First-principles data

With DFT-r2SCAN, we obtain for TaVPt2 intermetallic (No. 65) (remark: The state that began with all its spins parallel has lost its moments, and lies 92 meV per spin above this order in r2SCAN, which is far less than parallel spins do in the model. So its spins don't follow the model, and none of these values can be relied on) an AFM–PM transition temperature TN of 408 K and a spin-wave velocity along the fastest direction of 120 km/s.
With DFT-r2SCAN, we obtain for MgZrIrPt intermetallic (No. 119) a Vzz at the Ir nucleus of 3.74 ×10²¹ V/m², an EFG asymmetry parameter η at the Ir site of 0.00, an Ir NQCC (absolute value) of 73.8 MHz and a highest Ir NQR frequency of 36.9 MHz.
Calculations on Y5Pt2Ag intermetallic (No. 140) with DFT-r2SCAN yield a Vzz at the Pt nucleus of 9.82 ×10²¹ V/m², an EFG asymmetry parameter η at the Pt site of 0.61 and a Vzz at the Ag nucleus of 2.01 ×10²¹ V/m².
With r²SCAN+U+rVV10 shifted to the HSE06 gap, we obtain for RbMnH2Cl8 (No. 2) a refractive index in the long-wavelength limit of 2.21, an optical dielectric constant of 4.98, a real part of the complex refractive index at 589 nm of 2.18, a long-wavelength refractive-index anisotropy of 0.695, a birefringence at 589 nm of 0.610 and a photon energy hν at the 1 per micron onset of direct absorption of 1.30 eV.
With r²SCAN+U, we obtain for Co2IrO6 (P42/mnm) an Ir NQCC (absolute value) of 795 MHz and a highest Ir NQR frequency of 405 MHz.
Calculations on LaAu4 intermetallic (No. 139) with DFT-r2SCAN yield an Au NQCC (absolute value) of 196 MHz and a highest Au NQR frequency of 112 MHz.
With r²SCAN + spin-orbit coupling, we obtain for lanthanum zinc manganese oxide (La2ZnMnO6) (No. 148) an orbital magnetic moment of manganese with spins along c of -0.015 Bohr magnetons and an orbital moment of Mn for a-axis magnetisation of -0.013 Bohr magnetons.
Calculations on ruthenium osmium telluride (RuOsTe4) (No. 10) with DFT-r2SCAN yield an Os NQCC (absolute value) of 236 MHz and a highest Os NQR frequency of 123 MHz.
With DFT-r2SCAN, we obtain for ScIr2Zn (P4/mmm) a Vzz at the Ir nucleus of -13.5 ×10²¹ V/m² and an EFG asymmetry parameter η at the Ir site of 0.95.
With r²SCAN+rVV10, we obtain for Cs6Cl5 (C2/m) an energy above hull (E_hull) of 53 meV/atom, a crystal binding energy relative to isolated atoms of 3.10 eV per atom and a theoretical density of 3.20 g cm⁻³.
Calculations on Sr2Ni17 intermetallic (No. 166) with r²SCAN + spin-orbit coupling yield an anisotropy constant K of 0.73 MJ/m³, a MCA energy of 0.065 meV per magnetic atom, a magnetic anisotropy field HK of 3.7 T, a κ (magnetic hardness) of 1.92 and an upper bound on (BH)_max of 49 kJ/m³.
With r²SCAN + spin-orbit coupling, we obtain for MnSO4 (F-43m) an anisotropy constant K of -0.038 MJ/m³.
With r²SCAN with HSE06 band edges, we obtain for a W dopant on a Sb site (W_Sb) in double perovskite Ba2DySbO6 (at the allowed chemical potentials that minimize its formation energy) (remark: further charges may be stable) a defect formation energy ΔHD,q (q = +1, EF = EV) of -3.55 eV, a defect formation energy ΔHD,q (q = 0, EF = EV) of 0.55 eV and a defect formation energy ΔHD,q (q = -1, EF = EV) of 5.15 eV.
With r²SCAN with HSE06 band edges, we obtain for a La dopant on a Ba site (La_Ba) in BaAl(BO3)F2 (No. 190) (remark: further charges may be stable) a ZPL (h⁺ capture at q = -1) of 7.08 eV, a lattice reorganization energy λ (h⁺ capture, initial q = -1) of 1.70 eV, an average vibrational quantum for hole capture by a center of charge -1 of 82 meV, a classical barrier for nonradiative hole capture in charge state -1 of 4.25 eV, a luminescence peak if a centre of charge -1 captures a hole radiatively of 5.38 eV and a FWHM at 300 K of the luminescence from hole capture by a centre of charge -1 of 0.92 eV.
Calculations on Au7In2Bi intermetallic (No. 65) with DFT-r2SCAN yield an EFG asymmetry parameter η at the Bi site of 0.02.
Calculations on Ba2NiZn2 intermetallic (No. 166) with DFT-r2SCAN yield an ωp of 3.23 eV, a Fermi-surface rms average of vF of 4.09 ×10⁵ m/s, a ρλ of 22.6 ×10⁻¹⁶ Ω m², an ωp,min of 1.30 eV, a highest plasma frequency ωp in any direction of 3.85 eV and a ρ × λ (best axis) of 16.1 ×10⁻¹⁶ Ω m².
Calculations on Zr2AuAl intermetallic (No. 139) with DFT-r2SCAN yield an Au NQCC (absolute value) of 84.0 MHz and a highest Au NQR frequency of 42.0 MHz.
Calculations on CaSc2MoO6 (P1) with r²SCAN+U yield a √⟨u²⟩ per Cartesian component for Ca at 298 K of 0.079 angstrom, a √⟨u²⟩ per Cartesian component for Sc at 298 K of 0.066 angstrom, a √⟨u²⟩ per Cartesian component for Mo at 298 K of 0.059 angstrom and a √⟨u²⟩ per Cartesian component for O at 298 K of 0.077 angstrom.
Calculations on a Pt7Cu contact on AlGaAs2(001) with r²SCAN with HSE06 band edges (remark: this method failed its lab check) yield a Schottky barrier to the conduction band of 0.99 eV and a Schottky barrier to the valence band of 0.75 eV.
With r²SCAN+U, we obtain for dysprosium iron protactinium oxide (DyFe2PaO8) (No. 119) (remark: 4f levels left out) a DFT+SOC formation energy of -2.591 eV per atom.
Calculations on Sr3ZnPtO6 (R-3c) with DFT-r2SCAN yield a temperature derivative of thermal pressure in the a direction at 300 K of 4.8 MPa/K, a thermal pressure slope ∂Pth/∂T along b at 300 K of 4.8 MPa/K and a compressive thermal stress along c per unit temperature rise in a fixed cell at 300 K of 4.8 MPa/K.
Calculations on SrCa4Zn (P4/mmm) with DFT-r2SCAN yield a Fermi-level density of states of 0.64 per eV per atom.
Calculations on a W dopant on a Sb site (W_Sb) in PbSb2O6-type CaSb2O6 (at the allowed chemical potentials that minimize its formation energy) with r²SCAN with HSE06 band edges yield a defect formation energy ΔHD,q (q = +1, EF = EV) of -2.17 eV, a defect formation energy ΔHD,q (q = 0, EF = EV) of 1.67 eV and a defect formation energy ΔHD,q (q = -1, EF = EV) of 6.54 eV.
Calculations on AgAlGeO4 (I-4) with DFT-r2SCAN (remark: signs depend on the cell's orientation) yield a SHG tensor component d14 of 0.20 pm/V.
With DFT-r2SCAN, we obtain for Rb2Sr2IrO6 (C2/m) a Vzz at the Ir nucleus of 1.17 ×10²¹ V/m², an EFG asymmetry parameter η at the Ir site of 0.20, an Ir NQCC (absolute value) of 23.1 MHz and a highest Ir NQR frequency of 11.6 MHz.
With DFT-r2SCAN, we obtain for calcium gold fluoride (CaAu2F8) (No. 58) an Au NQCC (absolute value) of 258 MHz and a highest Au NQR frequency of 131 MHz.
With DFT-r2SCAN, we obtain for La2AuGa3 intermetallic (No. 25) a Vzz at the Au nucleus of 42.0 ×10²¹ V/m², an EFG asymmetry parameter η at the Au site of 0.29, an Au NQCC (absolute value) of 556 MHz and a highest Au NQR frequency of 282 MHz.
With r²SCAN+rVV10, we obtain for C12H6HgI2N2O2 (Cc) a Vzz at the Hg nucleus of 31.3 ×10²¹ V/m², an EFG asymmetry parameter η at the Hg site of 0.46, a Hg NQCC (absolute value) of 293 MHz and a highest Hg NQR frequency of 152 MHz.
Calculations on a Zr vacancy (V_Zr) in reidite (ZrSiO4) with r²SCAN with HSE06 band edges yield a trap level Et − Ev (0/+1) of 1.49 eV, a trap depth Ec − Et (0/+1) of 4.49 eV, a trap level Et − Ev (-3/0) of 1.72 eV, a trap depth Ec − Et (-3/0) of 4.25 eV, a trap level Et − Ev (-4/-3) of 2.30 eV and a trap depth Ec − Et (-4/-3) of 3.68 eV.
With r²SCAN with HSE06 band edges, we obtain for a Ni dopant on a vanadium site (Ni_V) in barium vanadium nitride (Ba2VN3) (No. 64) a trap depth Ec − Et (-3/-2) of 0.19 eV.
With r²SCAN with HSE06 band edges, we obtain for an Al dopant on a Ge site (Al_Ge) in Er2Ge2O7 (No. 92) (at the allowed chemical potentials that minimize its formation energy) (remark: further charges may be stable) a defect formation energy E^f for a mid-gap Fermi level of 0.71 eV.
With vdW-DF3-opt2, we obtain for Li (Im-3m) a bulk modulus B0 of 14 GPa. In the lab, it shows a bulk modulus of 12 GPa (298 K).